First-principles data

O vacancy with added SH near the a-HfO2/a-In2O3 interface, 0.6 Å into the amorphous In2O3 from interface 1 by HSE06 (remark: one site in one model; the glass itself may hold the carrier; the passivant doesn't stay bonded at the defect; includes a wider rearrangement of the stack; this method missed its lab check) -> transition level above valence band of amorphous In2O3 (+3/+1) 1.85 eV